First-principles data

| compound | case | functional | remark | result |
|---|---|---|---|---|
| InGaZnO4 with an amorphous structure | Zn atom (neighbours O at 1.96, 1.98, 2.06, 2.16 and 2.27 Å; nearest metal Ga at 2.95 Å; 2.64 Å from the defect) at interstitial H (charge +1; as a hydroxyl; nearest metals Ga at 2.3 Å, Zn at 2.6 Å, In at 2.8 Å, In at 2.9 Å and In at 3.0 Å) | HSE06 ΔSCF on r2SCAN geometries | not checked against measurements; a learned potential made the glass; includes a lasting rearrangement of the glass; without the cell's charged background, about 0.2 eV higher per unit of positive charge | Zn 2p core-level shift (CLS) from the mean Zn binding energy in the pristine film -0.26 eV |
| Cl-adsorbed Ru(0001) (θ = 5.3 Cl/nm², initially adsorbate-free surface) | surface unit cell of 0.76 nm² | RPBE//r2SCAN+rVV10 | r2SCAN+rVV10 missed its lab check on level shifts | work function (WF) 4.71 eV; work function shift with respect to the unmodified surface -0.08 eV |